First-principles data

IrAl3 [#194], (0001) surface plane, Na3As-type structure, 15.5 Å slab, stepped surface, 8.53 × 8.53 Å cell at 60°, one of the two faces, Al atom 1.38 Å below the topmost atom / r²SCAN (remark: r2SCAN probably overstates the clean faces' magnetism; may depend on the slab's thickness) / net Bader charge 1.42 e / d_min(Al-Al) 2.503 Å
the reaction CH3CH2I* → C2H5* + I* on Ir(111) precovered with 7.8 CO per nm², 1.03 nm² cell / optB88-vdW//rev-vdW-DF2 (remark: the same calculation in rev-vdW-DF2 missed its lab check on clean surfaces' barriers; the barrier may be too high, as the path starts above the reactants' lowest state; the layer rearranges into a higher form than its reference, and a lower one may exist; further bonds break past the saddle) / TS energy shift, covered minus clean surface, gas-referenced 0.94 eV
(2×2)-O_hcp/Ru(0001) at θ_O = 0.25, C atom (bonded to 2 H, N and C; C-N 1.46 Å, C-C 1.53 Å; one of 5 alike) of intact adsorbed Hf(NEt2)4, adsorbate coverage of 0.57 per nm² / RPBE ΔSCF on r2SCAN+rVV10 geometries (remark: its lab check passed, but had no case like this; a charge-transfer final state, so the main line may lie higher) / EB(C 1s) (EF = 0, calibrated to one experimental line) 285.48 eV
HF-covered buckled-dimer Si0.5Ge0.5(100)-p(2×2) (4.9 HF per nm², starting from the bare surface), removal of one surface atom as GeF4(g), surface unit cell of 1.23 nm² / RPBE//r2SCAN+rVV10 (remark: not checked against measurements; a rebuilt layer, which a real surface needn't reach; an upper bound; one random arrangement of the alloy) / removal energy at the easiest site found, with any ligands taken from the surface 6.02 eV
rutile TiO2, Ir_Ti defect, overall spin moment 1 μB when the defect charge is 0, 0 μB when it is -1 / HISS (remark: depends on the cell's size; this method missed its lab check) / charge-state transition level (−/0) referenced to the VBM 2.40 eV / charge-state transition level (−/0) under the CBM 1.75 eV
EtSH adsorbed on bare 4H-SiC(11-20), 0.93 intact molecules per nm² / RPBE-D3//r2SCAN+rVV10 (remark: the same calculation in r2SCAN+rVV10 missed its lab check; at best metastable, as a reacted form is lower in r2SCAN+rVV10) / adsorption energy, defined as E(adsorbate/surface) − E(surface) − E(free adsorbate) -1.45 eV
amorphous In2O3, reaction In-O + HCl → In-Cl + H-O of one molecule with one In-O bond, at one 2.33 Å bond picked for a low transition state, with the attacked In bonded to 6 O, and the leaving O to 4 In at angles of 105°, 120° and 134° to the bond / rev-vdW-DF2 on r2SCAN+rVV10 geometries (remark: the same calculation in r2SCAN+rVV10 missed its lab check on reaction energies; a learned potential made the glass; other bonds change too; the search is unsure in glasses with a metal; the molecule falls apart with no barrier; includes a lasting rearrangement of the glass) / reaction energy ΔE referenced to the isolated molecule and the bare glass, negative if favorable 0.23 eV
a single Cr adatom on monolayer MoSe2 / HSE06+D3(BJ)//r2SCAN+rVV10 (remark: the same calculation in r2SCAN+rVV10 missed its lab check on metal adatoms) / atomic adsorption energy with respect to the isolated atom (negative means binding) -1.216 eV
initially bare Cu(100), after adsorbing 3.9 F per nm², 1.01 nm² cell / RPBE//r2SCAN+rVV10 (remark: r2SCAN+rVV10 missed its lab check on level shifts) / work function 5.42 eV / Δφ vs. the unmodified surface 1.08 eV
Sn–O bond cleavage in Sn(OH)3-OSn(OH)3 (a cluster model of SnO2) by H2O2 in aqueous solution with the reagent's O–O bond left intact, microsolvated by 3 extra waters, 1 mol/L etchant, metal binds the entering ligand first / LC-ωPBE-D3(BJ)/SMD//B3LYP-D4 (remark: this method missed its lab check; the metal has fewer neighbors than in many solids, so may react far more easily than its film; the metal may hold too few waters; ωB97M-V's barriers on metals are below measured ones; forms with a further bridge, which can be much lower, were left out) / Gibbs free energy of activation ΔG‡ at 25 °C for the greatest climb from the reactants or any previously reached minimum 41.9 kJ/mol / per-bond log10 TST rate (rate in s⁻¹) for 1 M etchant at T = 25 °C 5.5
α-Al2O3 [R-3c], vanadium (V, which isn't a vacancy) on Al's site, net spin 1 μB at charge +1 and 2 μB at charge 0 / DD-r2SCAN / offset ΔQ of the potential energy curve minima for charge states +1 and 0 1.14 amu^½ Å / maximum atomic displacement between charge states +1 and 0 0.14 Å
rutile GeO2 [P42/mnm], As on Ge's site next to Si on Ge's site, charge 0, spin 1/2, about C2v symmetry / DD-PBE0 on HSE06 geometries (remark: this charge is never the stable one) / sum of As atomic spin populations 0.28 electrons / sum of Ge atomic spin populations 0.06 electrons / sum of O atomic spin populations 0.65 electrons / sum of Si atomic spin populations 0.01 electrons
aqueous-phase acidic Si–F hydrolysis with H3O⁺ in a Si(SiH3)3–F cluster representing silicon after halogen etching, 4 added explicit waters, c(etchant) = 1 mol/L, direct no-adduct path instead of the lowest path located / ωB97M-V/SMD//B3LYP-D4 (remark: this method missed its lab check; probably too high, as the hydronium must stay beside the bond) / Gibbs free energy of activation ΔG‡ at 25 °C for the greatest climb from the reactants or any previously reached minimum 72.9 kJ/mol
tetragonal-phase (P4mm) PbTiO3 (001) capacitor with a SrO-ended SrRuO3(001) lower electrode and an Ir(001) upper electrode, shorted, 17 cation planes thick, ending in TiO2, cubic perovskite SrRuO3 and fcc Ir strained to fit the film, abrupt single-domain model, polarized away from the top interface, at the interface that the polarization points toward / r2SCAN+rVV10 (remark: not checked against measurements) / interlayer spacing between the last cation layer of the film and the first electrode layer 1.94 Å / buckling of the first electrode layer 0.29 Å / area-normalized Bader charge of the adjacent half-electrode -0.17 e/nm² / average Bader charge per O atom in the film's outermost O layer -1.29 e / maximum vertical offset Δz of the film's O from its outermost cations (positive toward the electrode) -0.20 Å
Si, (Se_Si–Ge_Si) defect complex, charge +1, spin 1/2, about C3v symmetry, nucleus: Ge with 3 Si at 2.37 to 2.38 Å and 1 Se at 2.66 Å, part of the defect and with the most spin / DD-PBE0 on HSE06 geometries (remark: probably depends on the cell's size; the isotropic part lacks core polarization) / isotropic ⁷³Ge hyperfine constant -6.61 MHz / b(⁷³Ge) (hyperfine tensor with A∥ = a + 2b) -6.55 MHz
reaction Ni(CH2CHCH)* → Ni* + CH2CHCH* on Ni/Si-terminated NiSi(010) (axes b < a < c) / r2SCAN+rVV10//rev-vdW-DF2 (remark: the same calculation in rev-vdW-DF2 missed its lab check) / forward activation barrier from the adsorbed reactant 0.91 eV